Computed values

formula  space group  system  functional  remark  result
HfSi₃O₈  C2, #5  under uniaxial strain of -1.6% in the [001] direction  WC  -  computed electronic band gap 5.58 eV
MnCu₃  Cmmm, #65  under uniaxial strain of +0.75% in the [010] direction  DFT-PBEsol  not the ground state  average volume per atom 12.0 Å³/atom
bismuth iodide  -  two-dimensional structure  DFT (r2SCAN)  without LO-TO splitting  ω_max(Γ) 148 1/cm
TaWRu2  Pmmm  -  DFT-PBEsol  -  average volume per atom 15.1 Å³/atom